Simulation summary

Task: estimate the detailed balance with unit sticking on optB88-vdW//rev-vdW-DF2 result for CH3CH(CH3)CH3 on Mo/N-terminated β-Mo2N(001) (remark: the same calculation in rev-vdW-DF2 missed its lab check on binding energies).
Answer: log10 of the desorption rate constant in s⁻¹ (200 °C) 9.1, log10 of the desorption rate constant in s⁻¹ (300 °C) 10.2 and log10 of the desorption rate constant in s⁻¹ (400 °C) 10.9

Task: estimate the RPBE//rev-vdW-DF2 result for splitting of surface-bound Ir(CH3C(O)CC(CH3)O)(CO)2 into surface-bound Ir(CO)2 and CH3C(O)CC(CH3)O on iridium(211) (remark: this method puts whole depositions too far uphill).
Answer: reaction energy (each species adsorbed separately) -0.91 eV

Task: estimate the r2SCAN result for w-GaN:Sc with Sc at 16.7% of cation sites, located in every other (0001) cation plane (fully relaxed Ga40Sc8N48 supercell) (remark: not checked against measurements).
Answer: longitudinal sound speed along c at open circuit 7.69 km/s

Task: estimate the r2SCAN+rVV10 result for CH4 on the bare aluminum (111) surface (adsorbed without dissociation, 0.91/nm²).
Answer: shortest nonbonded distance from adsorbate C to surface Al 3.77 Å and largest change in C-H bond length on adsorption 0.002 Å